Calculated properties

B-doped silica glass with B/Si = 4/15 (simulated as Si30B8O72), reaction Si-O + HCl → Si-Cl + H-O of one molecule with one Si-O bond, in the pre-reactive complex for attack at Si in 4-fold O coordination, at a typical 1.62 Å bond to a leaving O that links 2 Si at an angle of 130° / r2SCAN+rVV10 (remark: the glass is a bond-switching model) / Bader effective charge of the Si being attacked 3.27 e / Bader charge of the leaving oxygen -1.63 e / net atomic charge of the molecule's Cl from Bader analysis -0.31 e / net atomic charge of the transferred H from Bader analysis 0.33 e
methyl-terminated OSG (SiCOH) with Me/Si ≈ 0.33 (Si30C10O55H30 cell), reaction Si-CH3 + H2S → Si-SH + CH4 of one molecule with one Si-CH3 bond, before exposure to the molecule, at one typical 1.84 Å bond joining the target Si (neighbors: 3 O, 1 C) to the leaving C (neighbors: 3 H, 1 Si, angles to this bond 107°, 113° and 114°) / r2SCAN+rVV10 (remark: the glass is a bond-switching model) / Bader effective charge of the Si being attacked 3.15 e / Bader charge of the leaving carbon -0.79 e
amorphous Y2Si2O7, reaction Si-O + NH3 → Si-NH2 + H-O of one molecule with one Si-O bond, at one 1.61 Å bond picked for a low transition state, with the attacked Si bonded to 4 O, and the leaving O to 1 Si and 2 Y at angles of 88° and 141° to the bond, with the molecule beside it, before it reacts / r2SCAN+rVV10 (remark: a learned potential made the glass; other bonds change too) / Bader effective charge of the Si being attacked 3.22 e / Bader charge of the leaving oxygen -1.56 e / net atomic charge of the molecule's N from Bader analysis -1.34 e / net atomic charge of the transferred H from Bader analysis 0.45 e
silicon oxycarbide (amorphous, 9 at% C, 0 at% H, model formula Si42C10O64), reaction Si-O + HBr → Si-Br + H-O of one molecule with one Si-O bond, selected typical bond: 1.67 Å, target Si coordination: 3 O and 1 C, leaving O coordination: 2 Si, bond angle at that O: 131°, reported for the reaction's final state / r2SCAN+rVV10 (remark: the glass is a bond-switching model) / Bader effective charge of the Si being attacked 3.01 e / Bader charge of the leaving oxygen -1.50 e / net atomic charge of the molecule's Br from Bader analysis -0.67 e / net atomic charge of the transferred H from Bader analysis 0.67 e
amorphous SiOCN with 11% H (modelled as Si40O40N18C10H14), reaction Si-O + HCl → Si-Cl + H-O of one molecule with one Si-O bond, at one 1.62 Å bond picked as typical, with the attacked Si bonded to 3 O and 1 N, and the leaving O to 2 Si at an angle of 120° to the bond, in the product / r2SCAN+rVV10 (remark: the glass is a bond-switching model; the attacked bond doesn't fully break) / Bader effective charge of the Si being attacked 3.17 e / Bader charge of the leaving oxygen -1.54 e / net atomic charge of the molecule's Cl from Bader analysis -0.74 e / net atomic charge of the transferred H from Bader analysis 0.69 e
a-MgSiO3, reaction Si-O + H2 → Si-H + H-O of one molecule with one Si-O bond, one 1.56 Å Si–O bond chosen for a low transition state, attacked Si bonded to 4 O, leaving O bonded to 1 Si and 1 Mg at 144° to the bond, in the product / r2SCAN+rVV10 (remark: a learned potential made the glass; the attacked bond doesn't fully break) / Bader effective charge of the Si being attacked 3.17 e / Bader charge of the leaving oxygen -1.46 e / Bader charge of the molecule's attacking hydrogen -0.70 e / net atomic charge of the transferred H from Bader analysis 0.63 e
Si-rich hydrogenated amorphous silicon nitride (a-SiN:H, 13 at.% H, Si52N56H16 supercell), reaction Si-H + NH3 → Si-NH2 + H2 of one molecule with one Si-H bond, at one 1.48 Å bond picked as typical, with the attacked Si bonded to H at 1.48, N at 1.75, N at 1.77 and Si at 2.41 Å, and the leaving H to 1 Si, in the product / r2SCAN+rVV10 (remark: the glass is a bond-switching model; other bonds change too) / Bader effective charge of the Si being attacked 2.10 e / net atomic charge of the molecule's N from Bader analysis -1.67 e
BPSG with an atomic ratio B:P:Si = 3:2:14 (modeled as Si28B6P4O75), reaction Si-O + CH3OH → Si-OCH3 + H-O of one molecule with one Si-O bond, one 1.62 Å bond taken as typical, in a 143° Si–O–Si linkage with 4 O on the attacked Si and 2 Si on the leaving-group O, once the product has formed / r2SCAN+rVV10 (remark: the glass is a bond-switching model) / Bader effective charge of the Si being attacked 3.26 e / Bader charge of the leaving oxygen -1.46 e / net atomic charge of the molecule's O from Bader analysis -1.39 e / net atomic charge of the transferred H from Bader analysis 0.66 e
OSG (SiCOH) with one methyl group per Si atom (modeled as Si22C22O33H66), reaction Si-O + CH3OH → Si-OCH3 + H-O of one molecule with one Si-O bond, before reaction, with the molecule sitting by one 1.63 Å bond taken as typical, where the attacked silicon bonds to 3 O and 1 C and the departing oxygen bridges 2 Si at 130° / r2SCAN+rVV10 (remark: the glass is a bond-switching model) / Bader effective charge of the Si being attacked 3.15 e / Bader charge of the leaving oxygen -1.64 e / net atomic charge of the molecule's O from Bader analysis -1.20 e / net atomic charge of the transferred H from Bader analysis 0.64 e
hydrogenated amorphous silicon, with 10% H (modelled as H12Si108), reaction Si-Si + H2S → Si-SH + H-Si of one molecule with one Si-Si bond, at one 2.36 Å bond picked as typical, with the attacked Si bonded to 4 Si, and the leaving Si to 4 Si at angles of 88°, 102° and 111° to the bond, before the molecule comes / r2SCAN+rVV10 (remark: a learned potential made the glass) / Bader effective charge of the Si being attacked 0.00 e / Bader charge of the leaving silicon 0.04 e
hydrogenated amorphous silicon carbide (SiC:H) with 42% H (modelled as Si40C44H60), reaction Si-Si + CH3OH → Si-OCH3 + H-Si of one molecule with one Si-Si bond, at one 2.47 Å bond picked as typical, with the attacked Si bonded to 3 C and 1 Si, and the leaving Si to 3 C and 1 Si at angles of 101°, 110° and 119° to the bond, with the molecule beside it, before it reacts / r2SCAN+rVV10 (remark: the glass is a bond-switching model) / Bader effective charge of the Si being attacked 2.07 e / Bader charge of the leaving silicon 1.95 e / net atomic charge of the molecule's O from Bader analysis -1.21 e / net atomic charge of the transferred H from Bader analysis 0.61 e
a-Zn2SiO4, reaction Si-O + NH3 → Si-NH2 + H-O of one molecule with one Si-O bond, transition state (‡), representative 1.64 Å Si–O bond, Si with 4 O, departing O with 1 Si and 2 Zn at 121° and 125° to the bond / r2SCAN+rVV10 (remark: a learned potential made the glass; other bonds change too; the highest of 2 saddles; a higher saddle may lie on the way) / Bader effective charge of the Si being attacked 3.19 e / Bader charge of the leaving oxygen -1.32 e / net atomic charge of the molecule's N from Bader analysis -1.60 e / net atomic charge of the transferred H from Bader analysis 0.61 e